Computed values

formula & symmetry & case & method & remark & result \\
\hline
orthorhombic In3Sc4Mg & Pmma & point defect Ta_Sc (site 2 of 2), on 1 of 16 sublattice sites & HSE12s & - & D(E) averaged from about 0.4 eV below to about 0.4 eV above E_F 0.576 states/eV per atom \\
trigonal Mo9W11HfC21 & P31m & - & r2SCAN+SOC & - & D(E) averaged from about 0.4 eV below to about 0.4 eV above E_F 0.229 states/eV per atom \\
monoclinic Cr3N2 & C2/m & point defect P_N (site 2 of 3), on 1 of 18 sublattice sites & r2SCAN meta-GGA & doubtful: the cells may be in different spin or electronic states, so their differences needn't come from the stated change & D(E) averaged from about 0.4 eV below to about 0.4 eV above E_F 0.464 states/eV per atom \\
trigonal Zr3HfN2 & P-3m1 & - & r2SCAN meta-GGA & - & D(E) averaged from about 0.4 eV below to about 0.4 eV above E_F 0.669 states/eV per atom \\
monoclinic Sn5Cu3Au3Pd & Cm & - & r2SCAN+SOC & - & D(E) averaged from about 0.4 eV below to about 0.4 eV above E_F 0.363 states/eV per atom \\
delta-tungsten mononitride & P-6m2 & point defect Mg_W, on 1 of 18 sublattice sites & DFT (PBEsol) & - & D(E) averaged from about 0.4 eV below to about 0.4 eV above E_F 0.459 states/eV per atom \\
trigonal Nb2Ta4C3 & P3m1 & neutral point defect Ta_Nb (site 1 of 2), 36 atoms per supercell & HSE06 hybrid DFT & - & D(E) averaged from about 0.4 eV below to about 0.4 eV above E_F 0.221 states/eV per atom \\
Cr3Si-type Nb3Si & - & - & mBEEF & - & D(E) averaged from about 0.4 eV below to about 0.4 eV above E_F 1.033 states/eV per atom \\
monoclinic InAlPt3Pd3 & C2/m & - & r2SCAN+D3(BJ) & - & D(E) averaged from about 0.4 eV below to about 0.4 eV above E_F 0.693 states/eV per atom; ΔH_mix relative to Pd6AlIn (Fm-3m) and Pt6AlIn (Fm-3m) -5.835 meV/atom \\
Ca2MgNi2 & C2/m & Cu substituting for Mg, 1 in 7 & DFT (PBEsol) & - & D(E) averaged from about 0.4 eV below to about 0.4 eV above E_F 0.517 states/eV per atom \\
hexagonal Al6Zn2Fe & P-62m & neutral point defect Zn_Al (13-fold site), 27 atoms per supercell & BEEF-vdW & - & D(E) averaged from about 0.4 eV below to about 0.4 eV above E_F 0.464 states/eV per atom \\
PtCoO2 & R-3m & Se substituting for Co, 1 in 7 & DFT (PBEsol) & - & D(E) averaged from about 0.4 eV below to about 0.4 eV above E_F 0.468 states/eV per atom \\
tetragonal Ni2PtPdGe2 & P4mm & point defect Ga_Ge (next to 4 Ni, 1 Pd and 4 Pt), on 1 of 8 sublattice sites & TM & - & D(E) averaged from about 0.4 eV below to about 0.4 eV above E_F 0.222 states/eV per atom \\
orthorhombic AlCoNb & Amm2 & - & DFT (PBEsol) & - & D(E) averaged from about 0.4 eV below to about 0.4 eV above E_F 0.950 states/eV per atom \\
NpPd2Si2 & I4/mmm & - & HSE06 hybrid DFT & not the ground state & D(E) averaged from about 0.4 eV below to about 0.4 eV above E_F 0.484 states/eV per atom; spin polarisation of the electronic states near the Fermi level -1.66 %; largest atomic spin magnetic moment 3.705 μB \\
NdOI & P4/nmm & - & rev-vdW-DF2 & - & D(E) averaged from about 0.4 eV below to about 0.4 eV above E_F 1.726 states/eV per atom; spin polarisation of the electronic states near the Fermi level 100 %; largest atomic spin magnetic moment 2.872 μB \\